DFT results

At the rev-vdW-DF2 level, SiH3CH3 adsorbed on Si-terminated Mo3Si(110) precovered with 7.4 Br per nm² (1.35 nm² cell) shows an adsorbate C–H bond length of 1.10 Å, an adsorbate C–Si bond length of 1.88 Å and a maximum Si–H bond distance in the adsorbate of 1.50 Å. According to rev-vdW-DF2, SiH3CH3 on Si-terminated CoSi2(111) pre-covered with 3.4 EtCp nm⁻² (1.49 nm² cell) (remark: the layer has a lower arrangement that the search missed) has an adsorbate C–H bond length of 1.10 Å, an adsorbate C–Si bond length of 1.88 Å and a maximum Si–H bond distance in the adsorbate of 1.50 Å. At the rev-vdW-DF2 level, Ru(tmm) adsorbed on Al/Ru-terminated RuAl(110) (tmm: trimethylenemethane) shows an adsorbate C–H bond length of 1.16 Å.